BLYP gives a neutral Cu_i center in AuCuBa2O4 [#123] (32-site supercell) an average DOS within approximately ±0.4 eV of the Fermi level of 0.430 states/eV per atom and a maximum local spin moment of 0.000 μ_B. N12 predicts that CdInBr3(001) [#62] (15.1 Å slab) has a calculated electronic band gap of 2.1 eV.